DFT results

With r2SCAN+D3(BJ), we obtain for Sr3Ta2TiO9 [No. 164] (uniaxial strain ε = -0.8% along [11-20]) a calculated band gap of 0.0 eV.

With PBEsol, we obtain for Ag5Cu3 [P2/m] a bulk modulus of 132 GPa.